crystal  space group  case  theory  remark  result
GaSr₆N₅  P6₃/mcm  biaxially strained by +3% in the (0001) plane  DFT-PBEsol  -  harmonic average of the effective mass of holes over crystal directions 2.452 mₑ; energy difference ΔE with respect to the unstrained lattice 17.28 meV/atom; average in-plane normal stress (+ tensile, − compressive) 4.410 GPa
2H-CuInO2  P63/mmc  +1.6% biaxial strain in the (11-20) plane  DFT-PBEsol  doubtful: the gap is so narrow that the bands may be inverted  harmonic average of the effective mass of holes over crystal directions 2.598 mₑ
A-type Y₂O₃  P3̄m1  P = 5 GPa  GLLB-SC  -  harmonic average of the effective mass of holes over crystal directions 1.139 mₑ
InGaS2  R3m  -  PBE+D4  -  harmonic average of the effective mass of holes over crystal directions 0.288 mₑ
SnZnO2  P3m1  -  RPBE+U  -  harmonic average of the effective mass of holes over crystal directions 2.461 mₑ
B6P5N  Cm  -  DFT (LDA)  -  harmonic average of the effective mass of holes over crystal directions 0.320 mₑ
TiHfPb₂O₆  R3m  -  BLYP  -  harmonic average of the effective mass of holes over crystal directions 0.798 mₑ; energy relative to the Imm2 phase 1.77 meV/atom
BaSrHf2O6  P4/mmm  +2% uniaxial strain along [110], other dimensions held  DFT-r2SCAN  -  harmonic average of the effective mass of holes over crystal directions 1.284 mₑ; energy difference ΔE with respect to the unstrained lattice 5.143 meV/atom; longitudinal stress in uniaxial tension (+) or compression (−) 6.090 GPa
GaAlN₂  P3m1  -  MS2  -  harmonic average of the effective mass of holes over crystal directions 0.637 mₑ
MgZnO2  Cm  +3% uniaxial strain along [010]  r2SCAN+rVV10  -  harmonic average of the effective mass of holes over crystal directions 1.211 mₑ
HfSi₇C₈  P3m1  -  GFN1-xTB (tight binding)  doubtful  harmonic average of the effective mass of holes over crystal directions 1.440 mₑ
Sc₂MgO₄  I4/mmm  keeping the MgY₂O₄ lattice  rSCAN  -  harmonic average of the effective mass of holes over crystal directions 1.193 mₑ
InCu₂ScO₄  P3̄m1  -  DFT (LDA)  doubtful  harmonic average of the effective mass of holes over crystal directions 1.463 mₑ
Cu₂CsI₃  Cmcm  biaxially strained by +1.5% in the (010) plane  DFT-r2SCAN  -  harmonic average of the effective mass of holes over crystal directions 1.611 mₑ
matlockite-type BaFBr  P4/nmm  -  DFT-r2SCAN  -  harmonic average of the effective mass of holes over crystal directions 1.131 mₑ
MgSnZn2O4  P-42m  -1.6% uniaxial strain along [001]  mBJ  doubtful  harmonic average of the effective mass of holes over crystal directions 1.974 mₑ